DFT results

reaction Ru(CH2CHCHCH2)(PhEt)* → Ru(cyclo[C(CHCH3)CHCHCHCHCH])(CH2CHCHCH2)* + H* on Ru(0001), PhEt: ethylbenzene / harmonic transition-state theory on r2SCAN+rVV10//rev-vdW-DF2 (remark: the same calculation in rev-vdW-DF2 missed its lab check on barriers; a bond is so stretched that an adsorbate may be little more than its pieces; the barrier may be far too high, as the path may not begin at the reactant's lowest pose) / log10(k_1/s⁻¹), forward step, T = 200 °C 7.4 / log10(k_1/s⁻¹), forward step, T = 300 °C 8.3 / log10(k_1/s⁻¹), forward step, T = 400 °C 8.9
bare bixbyite In2O3(111), surface In atom (bonded to 5 O, and to Cl of the adsorbate; 0.9 Å below the adsorbate-free surface's top heavy atom) beside intact adsorbed HfCl4, coverage 0.56 per nm² / r2SCAN ΔSCF on r2SCAN+rVV10 geometries (remark: its lab check passed, but had no case like this; partly dissociated, with a bond stretched by over 18%; at best metastable, as a reacted form is lower) / In 3d5/2 BE shift from the substrate signal 0.21 eV / initial-state part of BE(In 3d5/2) − BE(substrate In 3d5/2) 0.14 eV / core-hole screening contribution to the In 3d5/2 BE shift relative to the substrate signal 0.07 eV